Ti5Ru6Zn (C2/m), Hf substituting for Ti (site 2 of 3), 1 in 10 | PET-OMat-S (machine-learned potential) | energy of substitution 0.05 eV
LiZrPdAl (F-43m), Y substituting for Zr, substituted fraction x = 1/8 | GGA-PBEsol | energy of substitution 0.41 eV
monoclinic InVO$_4$ (C2/m), Ge substituting for In (site 2 of 2), substituted fraction x = 1/4 | r2SCAN meta-GGA | energy of substitution 2.10 eV
CrB-type ScSi (Cmcm), Be substituting for Si, 1 in 14 | HSE06 hybrid DFT (remark: doubtful: it includes the strain energy of another functional's geometry) | energy of substitution 1.16 eV
Ag$_3$In (C2/m), Pb substituting for In, substituted fraction x = 1/8 | HSE06 hybrid DFT | energy of substitution 0.64 eV
Au$_7$In$_6$Sn$_2$ (R3), Ga substituting for In (11-fold site), substituted fraction x = 1/12 | GGA-PBEsol | energy of substitution -0.14 eV
Y$_2$AgSn (P4/mmm), Cu substituting for Ag, substituted fraction x = 1/8 | r²SCAN+rVV10 | energy of substitution 0.18 eV
CdCN2 (R-3m), B substituting for C, 1 in 16 | r²SCAN+D3(BJ)-ATM | energy of substitution 0.38 eV
Sr3Pd7Si2 (C2/m), Bi substituting for Si, 1 in 6 | GGA-PBEsol | energy of substitution 2.19 eV
Ta$_3$Ru (Fm-3m), Fe substituting for Ru, substituted fraction x = 1/8 | HSE06 hybrid DFT | energy of substitution 2.62 eV
LuPtAl (Pnma), Hf substituting for Lu, 1 in 8 | HSE06 hybrid DFT | energy of substitution 0.63 eV
BeHg5Te6 (Cm), Au substituting for Hg (site 1 of 3), 1 in 15 | HSE06 hybrid DFT | energy of substitution 0.89 eV
Pt$_6$AgSn (P4/mmm), Mg substituting for Ag, substituted fraction x = 1/4 | mBEEF (remark: doubtful: it includes the strain energy of another functional's geometry) | energy of substitution -3.14 eV
MnIrCoGe (F-43m), Ag substituting for Ir, 1 in 8 | r2SCAN meta-GGA | energy of substitution 2.15 eV
ordered W$_{0.25}$Mo$_{0.75}$Se$_{1.5}$Te$_{0.5}$ (Cm), Br substituting for Se (site 6 of 6), substituted fraction x = 1/12 | r²SCAN+SOC (remark: doubtful: it includes the strain energy of another functional's geometry) | energy of substitution 1.22 eV
Chevrel-phase Mo$_3$Te$_4$, Ta substituting for Mo, substituted fraction x = 1/12 | optB88-vdW (remark: doubtful: it includes the strain energy of another functional's geometry) | energy of substitution -0.04 eV
MnP-type WP (Pnma), B substituting for P, substituted fraction x = 1/16 | HSE06 hybrid DFT | energy of substitution 1.06 eV
cubic CaF$_2$, Nb substituting for Ca, substituted fraction x = 1/8 | GGA-PBEsol | energy of substitution 7.52 eV
Pd$_2$AgSn$_4$ (R-3m), Ga substituting for Sn (10-fold site), substituted fraction x = 1/16 | vdW-DF-cx (remark: doubtful: it includes the strain energy of another functional's geometry) | energy of substitution 0.02 eV
In$_4$Al$_3$As$_7$ (Imm2), Ge substituting for As (next to 3 Al and 1 In), substituted fraction x = 1/14 | HSE06 hybrid DFT | energy of substitution 2.08 eV
Nb2PtPd9 (P4/mmm), Au substituting for Pd (site 3 of 4), 1 in 18 | AM05 (remark: doubtful: it includes the strain energy of another functional's geometry) | energy of substitution 0.70 eV
Ti$_3$MoRuCo (P4mm), Nb substituting for Mo, substituted fraction x = 1/4 | HSE06 hybrid DFT | energy of substitution 0.53 eV
MnFe3N4 (I-42m), Cu substituting for Mn, 1 in 4 | r2SCAN meta-GGA | energy of substitution 1.30 eV
W$_2$TiSi$_2$C$_5$ (P3m1), Al substituting for Si (site 2 of 2), substituted fraction x = 1/8 | r2SCAN meta-GGA | energy of substitution -0.38 eV
Ba$_4$IrO$_6$ (R-3c), K substituting for Ba (8-fold site), substituted fraction x = 1/16 | GGA-PBEsol | energy of substitution 2.51 eV
Au$_5$Ag$_2$In$_6$Sb$_2$ (P1), Ge substituting for In (site 4 of 6), substituted fraction x = 1/12 | r2SCAN meta-GGA | energy of substitution 0.89 eV
FeAl$_6$ (Cmcm), Pt substituting for Fe, substituted fraction x = 1/4 | PET-OMat-S (machine-learned potential) | energy of substitution -0.73 eV
La2AgBi (P4/mmm), Cd substituting for Ag, 1 in 8 | MACE-MPA-0 (machine-learned potential) | energy of substitution -0.10 eV
Ga7N3P4 (Cm), Pb substituting for Ga (site 4 of 7), 1 in 21 | r²SCAN+rVV10 (remark: doubtful: it includes the strain energy of another functional's geometry) | energy of substitution 3.27 eV
Hf3Zn3N (Fd-3m), Ag substituting for Zn (6-fold site), 1 in 12 | HSE06 hybrid DFT | energy of substitution 0.38 eV
Nb$_2$V$_3$Al (P6$_3$/mmc), Ti substituting for Nb, substituted fraction x = 1/12 | r²SCAN+rVV10 | energy of substitution 0.26 eV
ordered Ti$_5$Ge$_{1.5}$Si$_{1.5}$ (P-62m), Al substituting for Si, substituted fraction x = 1/6 | DFT-LDA (remark: doubtful: it includes the strain energy of another functional's geometry) | energy of substitution 1.37 eV